intermetallic HfZrPd4In2 (space group P-6m2, #187), neutral In_Pd defect (next to 3 Hf, 3 In, 4 Pd and 1 Zr), 32 atoms per supercell; rMS-RPBEl; density of states within about 0.4 eV of the Fermi energy 0.512 states/eV per atom
intermetallic Ti4CuNiAl6 (space group P-3m1, #164); r²SCAN; density of states within about 0.4 eV of the Fermi energy 0.558 states/eV per atom; spin polarisation in the vicinity of the Fermi level -26.74 %; largest local magnetic moment (spin contribution) 0.866 Bohr magnetons
intermetallic Hf2TiPt9 (space group P4/mmm, #123); DFT-LDA; density of states within about 0.4 eV of the Fermi energy 0.436 states/eV per atom
Pt2Si3 (space group P63/mmc), Cd substituting for Pt, 1 in 12; OFR2; density of states within about 0.4 eV of the Fermi energy 0.286 states/eV per atom
HfTi4C5 (hafnium titanium carbide) (space group R-3m, #166), Zr_Hf defect, 1/4 substitution; GGA-PBEsol; density of states within about 0.4 eV of the Fermi energy 0.164 states/eV per atom
ZrTi3C2 (space group P-3m1), P substituting for C (next to 6 Ti), 1 in 12; HISS; density of states within about 0.4 eV of the Fermi energy 0.418 states/eV per atom
Ta2WV3C6 (space group P-1); v2-sregTM; density of states within about 0.4 eV of the Fermi energy 0.460 states/eV per atom
HfTiZn2 (space group Fm-3m), Au substituting for Zn, 1 in 16; r²SCAN; density of states within about 0.4 eV of the Fermi energy 0.618 states/eV per atom
AlB2-type HfB2 (space group P6/mmm, #191), Cr_Hf defect, 1/8 substitution; TM (remark: doubtful); density of states within about 0.4 eV of the Fermi energy 0.207 states/eV per atom; total spin magnetic moment of the cell 0.033 Bohr magnetons; largest local magnetic moment (spin contribution) 0.039 Bohr magnetons
intermetallic Ca3Mg2Ag (space group P4/mmm, #123), Zn_Mg defect, 1/8 substitution; HSE; density of states within about 0.4 eV of the Fermi energy 0.629 states/eV per atom
Co2Pt3Cu3 (space group R3m), Ga substituting for Co (next to 6 Co and 6 Cu), 25% Ga; GGA-PBEsol; density of states within about 0.4 eV of the Fermi energy 0.854 states/eV per atom; spin polarisation in the vicinity of the Fermi level -31.35 %; total spin magnetic moment of the cell 5.807 Bohr magnetons; largest local magnetic moment (spin contribution) 1.828 Bohr magnetons
Ti4Mo5 (space group Fmmm); DFT-LDA; density of states within about 0.4 eV of the Fermi energy 1.218 states/eV per atom
intermetallic Ta6PtSn (space group Pm-3, #200), neutral V_Pt defect, 32 atoms per supercell; HSE; density of states within about 0.4 eV of the Fermi energy 0.826 states/eV per atom
La3Ga (space group P63/mmc); GGA-PBEsol; density of states within about 0.4 eV of the Fermi energy 1.092 states/eV per atom
intermetallic Ru2CuAl3 (space group P4/mmm, #123), neutral O_i defect, 24 atoms per supercell; mBEEF (remark: doubtful); density of states within about 0.4 eV of the Fermi energy 0.283 states/eV per atom
AuGeP2 (space group I-42d, #122); r2SCAN+D3(BJ); density of states within about 0.4 eV of the Fermi energy 0.418 states/eV per atom
AgInSe2 (space group P3m1), Cl substituting for Se (next to 3 Ag and 1 In), 1 in 18; r²SCAN; density of states within about 0.4 eV of the Fermi energy 0.141 states/eV per atom
Ga2Al4N5As (space group Cm, #8), C_N defect (site 2 of 5), 1/10 substitution; r2SCAN+D3(BJ); density of states within about 0.4 eV of the Fermi energy 0.023 states/eV per atom
SnSi3C2Ge2 (space group P3m1, #156), neutral V_Sn defect (site 2 of 2), 48 atoms per supercell; mBEEF; density of states within about 0.4 eV of the Fermi energy 0.147 states/eV per atom
Nb2GaB (niobium gallium boride) (space group P6_3/mmc, #194); GGA-PBEsol; density of states within about 0.4 eV of the Fermi energy 0.303 states/eV per atom
intermetallic CoAgCu5 (space group P1, #1), Pd_Cu defect (next to 1 Ag, 1 Co and 10 Cu), 1/20 substitution; HSE; density of states within about 0.4 eV of the Fermi energy 0.242 states/eV per atom; total spin magnetic moment of the cell 0.022 Bohr magnetons; largest local magnetic moment (spin contribution) 2.032 Bohr magnetons
V2AuS4 (space group Imm2); GGA-PBEsol; density of states within about 0.4 eV of the Fermi energy 0.582 states/eV per atom
intermetallic Nb3MoCo8 (space group P3m1, #156); HSEsol; density of states within about 0.4 eV of the Fermi energy 0.554 states/eV per atom; spin polarisation in the vicinity of the Fermi level -10.31 %; largest local magnetic moment (spin contribution) 2.162 Bohr magnetons
BaCaRh2Ge2 (space group P4mm), Sb substituting for Ge (site 2 of 2), 1 in 8; r2SCAN+SOC (remark: doubtful: the average over energy may be far from the value at the Fermi level itself, and can even change the other way); density of states within about 0.4 eV of the Fermi energy 0.491 states/eV per atom
Rh5NiS8 (space group I-4m2), neutral Rh vacancy (4-fold site), 28-atom cell; GGA-PBEsol; density of states within about 0.4 eV of the Fermi energy 0.643 states/eV per atom
D022 TiAl3 (space group I4/mmm, #139); r2SCAN-L; density of states within about 0.4 eV of the Fermi energy 0.449 states/eV per atom
ZrPtSe2Te2 (space group P-3m1, #164), neutral H_i defect, 24 atoms per supercell; optB88-vdW; density of states within about 0.4 eV of the Fermi energy 0.238 states/eV per atom
intermetallic MgZrAuAg (space group F-43m, #216), Ta_Zr defect, 1/8 substitution; r2SCAN+SOC; density of states within about 0.4 eV of the Fermi energy 0.424 states/eV per atom
Sc3PTe (space group P-1, #2); r²SCAN; density of states within about 0.4 eV of the Fermi energy 0.746 states/eV per atom
intermetallic AuCu4Sn3 (space group Pmm2, #25); r²SCAN; density of states within about 0.4 eV of the Fermi energy 0.396 states/eV per atom
Si2C (space group I41/amd); r2SCAN+D3(BJ)-ATM; density of states within about 0.4 eV of the Fermi energy 0.143 states/eV per atom
Sc2AsSb (space group P4/mmm), Bi substituting for As, 1 in 8; HSE12s; density of states within about 0.4 eV of the Fermi energy 0.104 states/eV per atom